Simulation summary

LAK on r2SCAN geometries predicts that an O atom (bonded to 3 Ga; 3.55 Å from the defect) at an O vacancy holding one H (charge -1; as H on metal; the missing O was bonded to 1 Ga and 3 Zn; nearest metals Zn at 2.0 Å, Ga at 2.0 Å, In at 2.1 Å, Zn at 2.8 Å and Ga at 2.9 Å) in amorphous InGaZnO4 quenched at 3 K/ps (remark: such values missed their lab check; a learned potential made the glass; metals trap two of the electrons, and in HSE06 such forms are almost never as stable as charge +1) has a quadrupole coupling C_Q of ¹⁷O of 5.02 MHz.